First-principles data

* BiRuSe (space group P21/c): HSE06 + SOC σ/τ (undoped, best-conducting axis, 600 K) 0.0039 ×10¹⁸ per Ω m s, σ/τ (undoped, best-conducting axis, 900 K) 0.099 ×10¹⁸ per Ω m s, second-highest principal conductivity over scattering time at 600 K without doping 0.0036 ×10¹⁸ per Ω m s, second-highest principal conductivity over scattering time at 900 K without doping 0.098 ×10¹⁸ per Ω m s, undoped electrical conductivity over relaxation time along the third principal axis at 600 K 0.0024 ×10¹⁸ per Ω m s, undoped electrical conductivity over relaxation time along the third principal axis at 900 K 0.061 ×10¹⁸ per Ω m s